r²SCAN, harmonic predicts that rhombohedral W2Te3O15 (R-3c) (element: Te) has a root-mean-square displacement of Te along one axis at 298 K by r2SCAN of 0.05 Å.